Within r2SCAN meta-GGA, an O atom (bonded to 1 In and 3 Zn at 2.01 to 2.30 Å) in InGaZnO4 in the amorphous state (pristine structure from quench run 7) (remark: such values missed their lab check; a learned potential made the glass) is found to have a quadrupole coupling C_Q of ¹⁷O of 2.95 MHz and a field-gradient asymmetry η of 0.75.